DFT results

## rhombohedral Ta2Mo2O11 (space group R-3m)
r2SCAN+rVV10 results
volume per atom: 15.2 A^3/atom